α-cristobalite SiO2(101) with an F coverage of 4.9 nm⁻², ligand transfer F* + AlCl2(CH3) → Cl* + AlFCl(CH3), which hands Cl to a top Si atom (originally bonded to 3 O and 1 F), 1.63 nm² cell by HSE06-D3(BJ)//r2SCAN+rVV10 (remark: not checked against measurements) -> adsorption energy of the reactant in the initial state, negative when bound -0.69 eV, reaction energy ΔE = E(separated products) − E(separated reactants) 0.25 eV, reaction energy with products still adsorbed, relative to the separated reactants -0.01 eV, desorption energy of the gaseous reaction product 0.26 eV
H-terminated Si(111) (one H per surface Si atom), reaction Si-H* + Si2Cl6 → Si-Si(SiCl3)Cl2* + HCl (ligand exchange on a hydrogen-ended surface; SiCl3 = trichlorosilyl), 1.15 nm² cell by rev-vdW-DF2//r2SCAN+rVV10 (remark: not checked against measurements) -> pre-reaction adsorption energy (negative = energetically favorable) -0.37 eV, reaction energy after byproduct desorption, relative to the separated reactants 0.39 eV, relative energy of the adsorbed product state before desorption (separated reactants = 0) 0.17 eV, ΔE for desorption of the volatile product 0.22 eV